First-principles data

r²SCAN+rVV10 run on bare TiN(100), tricarbonyl(trimethylenemethane)ruthenium adsorbed on a full inhibitor layer of benzoic acid (bound by PhCOOH → C7H5O2* + ½ H2; 5.6 per nm²), less one molecule per cell,, 1.78 nm² cell (remark: not checked against measurements) finished: molecular E_ads, negative for exothermic adsorption = -0.43 eV
optB88-vdW//r²SCAN+rVV10 run on bare (110) face of tungsten, bis(cyclopentadienyl)dimethylhafnium adsorbed on a full inhibitor layer of aniline (bound by aniline → C6H6N* + ½ H2; 2.7 per nm²), 1.48 nm² cell (remark: not checked against measurements; its electronic state is in doubt) finished: molecular E_ads, negative for exothermic adsorption = -0.96 eV
r²SCAN+rVV10 run on monoclinic HfO2(001) after amination to coverages of 3.8 nm⁻² bridging NH2 and 3.8 nm⁻² bridging OH, HfCl4 adsorbed on a full inhibitor layer of aniline (bound by aniline + NH2* → C6H6N* + NH3; 3.8 per nm²), 1.06 nm² cell (remark: not checked against measurements; the slab has a lower form) finished: molecular E_ads, negative for exothermic adsorption = -0.87 eV
HSE06-D3(BJ)//r²SCAN+rVV10 run on methylated amorphous SiO2 (a model of SiOCH), with 2.8 Si-CH3 and 1.4 OH per nm², HCl adsorbed on a full inhibitor layer of acetic acid (bound by AcOH + OH* → C2H3O2* + H2O; 0.7 per nm²), 1.45 nm² cell (remark: r2SCAN+rVV10 missed its lab check on layers' densities and losses; one patch of a glass that a learned potential made; the slab may have a lower form) finished: molecular E_ads, negative for exothermic adsorption = -0.39 eV